When the (001) surface of triclinic CdLiBO<sub>3</sub> (space group P-1, No. 2) (5.5 Å film) is calculated with HSE06, the surface energy is 0.29 J/m².
We ran r2SCAN on the (100) surface of tetragonal AuCuLaGe<sub>2</sub> (space group I-4m2, No. 119) (6.4 Å film) and found that its mean distance to the nearest neighbour is 2.648 Å, its distance between the film's outermost nuclei is 4.824 Å and its shortest distance between two atoms is 2.471 Å.
When zinc incorporated on the gallium sublattice in cubic GaRhHfMg (space group F-43m, No. 216) (1 in 8) is calculated with BEEF-vdW, the substitution energy is 0.25 eV.
When CdZn2STeSe (space group No. 8) is calculated with r2SCAN, the hole mass (harmonic mean over directions) is 0.277 m_e and the energy of mixing from CdZn2STe2 and CdZn2SSe2 in the P3m1 structure is 6.937 meV/atom.
We ran HSE06 on a neutral vacant silicon site in hexagonal AuYSi (space group P-6m2, No. 187) (36-atom cell) and found that its density of states within about 0.4 eV of the Fermi level is 0.419 states/eV per atom.
We ran rVV10 on a free-standing 2D crystal of rhombohedral SnCu<sub>2</sub>Cl<sub>6</sub> (space group R3, No. 146) (4 layers) (remark: doubtful: the gap is so narrow that the bands may be inverted) and found that its hole mass (harmonic mean over directions) is 1.565 m_e.
We ran HSE06 on tetragonal HgCd<sub>2</sub>MgSe<sub>4</sub> (space group I-42m, No. 121) and found that its formation energy is -0.81 eV per atom.
We ran WC on rhombohedral CuAg<sub>3</sub>F<sub>8</sub> (space group R-3m, No. 166) (remark: doubtful: the run may have ended in a false, metastable or unconverged electronic or spin state) and found that its largest spin moment on one atom is 0.000 μB.
We ran HSE06+D3(BJ) on tantalum incorporated on the vanadium sublattice in monoclinic H<sub>2</sub>VO<sub>3</sub> (space group C2/c, No. 15) (25% Ta) and found that its calculated gap between filled and empty levels is 0.000 eV, its net spin moment of the cell is 4 μB and its largest spin moment on one atom is 1.124 μB.
We ran PBEsol+U on the (001) surface of monoclinic TaTiO<sub>4</sub> (space group P2/c, No. 13) (10.0 Å film) and found that its ionization energy is 5.00 eV.
When tetragonal NiRhYB<sub>2</sub>C (space group I-4m2, No. 119) is calculated with r2SCAN, the density of states within about 0.4 eV of the Fermi level is 0.195 states/eV per atom.
When trigonal Al<sub>3</sub>BN<sub>2</sub>P<sub>2</sub> (space group P3m1, No. 156) is calculated with PBEsol, the density of states within about 0.2 eV of the Fermi level is 0.086 states/eV per atom, the shear modulus (Hill average) is 73.43 GPa, the Young's modulus (Hill average) is 187.3 GPa, the elastic constant C11 is 244.1 GPa, the elastic constant C12 is 77.98 GPa and the elastic constant C13 is 73.83 GPa.
We ran PBEsol on orthorhombic CoHfSi<sub>3</sub> (space group Cmmm, No. 65) and found that its density of states within about 0.2 eV of the Fermi level is 0.276 states/eV per atom.
When the (100) surface of tetragonal Y<sub>2</sub>Ge<sub>3</sub>N<sub>4</sub>O<sub>3</sub> (space group P-42<sub>1</sub>m, No. 113) (7.8 Å film) is calculated with HSEsol, the calculated smallest direct gap is 2.022 eV.
When orthorhombic WNbS<sub>3</sub>Te (space group Pmm2, No. 25) is calculated with rVV10, the density of states within about 0.4 eV of the Fermi level is 0.489 states/eV per atom.
When the (100) surface of orthorhombic HgCdOSe (space group Pca2<sub>1</sub>, No. 29) (6.7 Å film) is calculated with HSE06, the calculated band gap is 1.41 eV.
We ran r2SCAN+rVV10 on manganese incorporated on the palladium sublattice in orthorhombic PdZrSi (space group Pnma, No. 62) (1 in 8) and found that its net spin moment of the cell is 3.049 μB and its largest spin moment on one atom is 3.363 μB.
When neutral antisite tin on the platinum sublattice (8-fold site) in trigonal Sn<sub>4</sub>Ni<sub>3</sub>Pt<sub>2</sub> (space group P3m1, No. 156) (36-atom cell, from the pure elements) is calculated with MS-B86bl (remark: doubtful: it includes the strain energy of another functional's geometry), the formation energy is 1.70 eV.
When a neutral Be vacancy (12-fold site) in Be17Ta2 (space group R-3m) (38-atom cell) is calculated with rev-vdW-DF2, the density of states within about 0.4 eV of the Fermi level is 0.194 states/eV per atom.
When triclinic CuGd<sub>3</sub>O<sub>6</sub> (space group P-1, No. 2) is calculated with SevenNet-0+D3(BJ) (machine-learned potential), the shear modulus (Hill average) is 38.02 GPa, the Young's modulus (Hill average) is 99.56 GPa, the Poisson's ratio (Hill average) is 0.309, the longitudinal speed of sound in a polycrystal is 4.154 km/s, the transverse speed of sound in a polycrystal is 2.183 km/s and the elastic Debye temperature is 308.0 K.
When the (101) surface of CaV2Ga4 (space group I4/mmm) (8.1 Å film) is calculated with HSE06, the calculated band gap is 0.00 eV.
We ran r2SCAN on antimony incorporated on the vanadium sublattice in orthorhombic VTiO<sub>4</sub> (space group Pca2<sub>1</sub>, No. 29) (1 in 8) (remark: doubtful: the cells may differ in a second way, such as a distortion that only some of them made, so their differences needn't come from the stated change) and found that its calculated widest gap near the Fermi level is 1.381 eV and its calculated gap between filled and empty levels is 0.196 eV.
We ran DD-r2SCANH on neutral antisite silicon on the titanium sublattice in monoclinic Ti<sub>2</sub>HfSiO<sub>8</sub> (space group P2/m, No. 10) (48-atom cell) and found that its calculated widest gap near the Fermi level is 3.804 eV and its calculated gap between filled and empty levels is 3.804 eV.
When the (101) surface of tetragonal W<sub>5</sub>Ta<sub>4</sub> (space group I4/mmm, No. 139) (9.1 Å film) is calculated with r2SCAN+SOC, the calculated band gap is 0.00 eV.